## In₂AgAsS₂ (space group #119), substitutional C on the As site (C(As)), under the most favorable growth conditions for the defect
r²SCAN+rVV10 with HSE06 band edges results
defect formation energy with EF halfway between the VBM and CBM: 2.93 eV

## Ca₅SrS₆ (space group #12), Ca antisite on the Sr site (Ca(Sr)), under the most favorable growth conditions for the defect
r²SCAN with HSE06 band edges results
defect formation energy with EF halfway between the VBM and CBM: -0.09 eV

## α-iron tetraphosphide (space group #14), substitutional C on the P site (C(P)), lattice site 4e (0.49, 0.22, 0.97), growth environment where the defect forms most readily
r²SCAN with HSE06 band edges results
defect formation energy with EF halfway between the VBM and CBM: 2.05 eV

## Ba₂TeSe₂ (space group #139), substitutional S on the Se site (S(Se)), under the most favorable growth conditions for the defect
r²SCAN+rVV10 with HSE06 band edges results
remark: further charges may be stable
defect formation energy with EF halfway between the VBM and CBM: 0.08 eV

## VZnAgO₄ (space group #82), substitutional Co on the Zn site (Co(Zn)), at the chemical potentials of the host's decomposition phases
r²SCAN with HSE06 band edges results
remark: further charges may be stable
defect formation energy with EF halfway between the VBM and CBM: 0.92 eV

## stephanite (Ag₅SbS₄), Sb antisite on the S site (Sb(S)), 4a position (0, 0.48, 0.97), optimal growth conditions for forming this defect
r²SCAN with HSE06 band edges results
defect formation energy with EF halfway between the VBM and CBM: 1.38 eV

## BiSbTe₃ (space group #160), substitutional F on the Te site (F(Te)), 3a position (0, 0, 0.39), optimal growth conditions for forming this defect
r²SCAN+rVV10 with HSE06 band edges results
remark: further charges may be stable
defect formation energy with EF halfway between the VBM and CBM: 1.09 eV

## PdNa₂O₂ (space group #71), Na interstitial (Naᵢ), under the most favorable growth conditions for the defect
r²SCAN with HSE06 band edges results
remark: further charges may be stable
defect formation energy with EF halfway between the VBM and CBM: 2.21 eV

## hafnium(IV) sulfide (space group #166), S vacancy (V(S)), under the most favorable growth conditions for the defect
r²SCAN+rVV10 with HSE06 band edges results
remark: further charges may be stable
defect formation energy with EF halfway between the VBM and CBM: 0.83 eV

## Ir2S3 (space group Pbcn), interstitial S, in the growth that favours it most
r²SCAN with HSE06 band edges results
defect formation energy with EF halfway between the VBM and CBM: 5.75 eV

## ordered AgGa₀.₅Al₀.₅O₂ (space group #164), Ga antisite on the Ag site (Ga(Ag)), at the chemical potentials of the host's decomposition phases
r²SCAN with HSE06 band edges results
remark: further charges may be stable
defect formation energy with EF halfway between the VBM and CBM: 3.71 eV

## AlCd₂AgTe₄ (space group #121), H interstitial (Hᵢ), under the most favorable growth conditions for the defect
r²SCAN+rVV10 with HSE06 band edges results
defect formation energy with EF halfway between the VBM and CBM: 1.87 eV

## SnCaSr (space group #62), substitutional B on the Sn site (B(Sn)), under the most favorable growth conditions for the defect
r²SCAN with HSE06 band edges results
defect formation energy with EF halfway between the VBM and CBM: 2.28 eV

## GaAlF6 (space group R-3), interstitial H, in the growth that favours it most
r²SCAN with HSE06 band edges results
defect formation energy with EF halfway between the VBM and CBM: 0.92 eV

## wurtzite beryllium telluride (space group #186), Li interstitial (Liᵢ), under the most favorable growth conditions for the defect
r²SCAN with HSE06 band edges results
defect formation energy with EF halfway between the VBM and CBM: 1.53 eV

## Pt₃Rb₂S₄ (space group #69), substitutional O on the S site (O(S)), under the most favorable growth conditions for the defect
r²SCAN+rVV10 with HSE06 band edges results
defect formation energy with EF halfway between the VBM and CBM: 1.65 eV

## CaAs₂O₆ (space group #162), substitutional C on the O site (C(O)), under the most favorable growth conditions for the defect
r²SCAN with HSE06 band edges results
remark: further charges may be stable
defect formation energy with EF halfway between the VBM and CBM: 6.06 eV

## yttrium ultraphosphate (space group #15), substitutional S on the O site (S(O)), 8f site at (0.08, 0.07, 0.09), most favorable growth conditions for the defect
r²SCAN with HSE06 band edges results
remark: further charges may be stable
defect formation energy with EF halfway between the VBM and CBM: 0.95 eV

## LiTaO3 (space group Pnma), Ta on Li's site, in the growth that favours it most
r²SCAN with HSE06 band edges results
remark: further charges may be stable
defect formation energy with EF halfway between the VBM and CBM: -3.68 eV

## SnPtCa₂O₆ (space group #14), Ca antisite on the Pt site (Ca(Pt)), under the most favorable growth conditions for the defect
r²SCAN with HSE06 band edges results
remark: further charges may be stable
defect formation energy with EF halfway between the VBM and CBM: 1.60 eV

## ordered SrSe₀.₇₅S₀.₂₅ (space group #166), S vacancy (V(S)), under the most favorable growth conditions for the defect
r²SCAN+rVV10 with HSE06 band edges results
remark: further charges may be stable
defect formation energy with EF halfway between the VBM and CBM: -0.56 eV

## GaLaTe₂ (space group #11), substitutional F on the Te site (F(Te)), lattice site 2e (0.7, 0.25, 0.42), growth environment where the defect forms most readily
r²SCAN+rVV10 with HSE06 band edges results
remark: further charges may be stable
defect formation energy with EF halfway between the VBM and CBM: 1.85 eV

## TlBiTe2 (space group R-3m), Sn on Bi's site, in the growth that favours it most
r²SCAN+rVV10 with HSE06 band edges results
defect formation energy with EF halfway between the VBM and CBM: -0.01 eV

## orthorhombic barium difluoride, F interstitial (Fᵢ), under the most favorable growth conditions for the defect
r²SCAN with HSE06 band edges results
defect formation energy with EF halfway between the VBM and CBM: -0.74 eV

## Pb₄O₈BP (space group #14), H interstitial (Hᵢ), under the most favorable growth conditions for the defect
r²SCAN with HSE06 band edges results
defect formation energy with EF halfway between the VBM and CBM: 0.61 eV

## antifluorite disodium selenide, H interstitial (Hᵢ), under the most favorable growth conditions for the defect
r²SCAN+rVV10 with HSE06 band edges results
defect formation energy with EF halfway between the VBM and CBM: 1.69 eV

## Ti₅Pb₅O₁₄ (space group #1), substitutional Cl on the O site (Cl(O)), 1a position (0.42, 0.78, 0.89), optimal growth conditions for forming this defect
r²SCAN with HSE06 band edges results
remark: further charges may be stable
defect formation energy with EF halfway between the VBM and CBM: 2.23 eV

## ZnBeTe2 (space group Pmn21), N on Te's site, site 2a at 0 0.39 0.27, in the growth that favours it most
r²SCAN+rVV10 with HSE06 band edges results
defect formation energy with EF halfway between the VBM and CBM: 2.03 eV

## BeCd₃Te₄ (space group #121), substitutional Ni on the Cd site (Ni(Cd)), 2a position (0, 0, 0), optimal growth conditions for forming this defect
r²SCAN+rVV10 with HSE06 band edges results
defect formation energy with EF halfway between the VBM and CBM: 0.90 eV

## Bi₂TbO₄Br (space group #123), substitutional Mg on the Tb site (Mg(Tb)), under the most favorable growth conditions for the defect
r²SCAN with HSE06 band edges results
remark: further charges may be stable
defect formation energy with EF halfway between the VBM and CBM: 1.33 eV

## Cu2MgSiTe3S (space group Cm), F on S's site, in the growth that favours it most
r²SCAN+rVV10 with HSE06 band edges results
defect formation energy with EF halfway between the VBM and CBM: 2.13 eV

## ordered Sb₂Se₀.₇₅S₂.₂₅ (space group #2), Se antisite on the S site (Se(S)), Wyckoff 2i, x = 0.06, y = 0.06, z = 0.38, growth conditions giving the defect its lowest formation energy
r²SCAN+rVV10 with HSE06 band edges results
defect formation energy with EF halfway between the VBM and CBM: 0.01 eV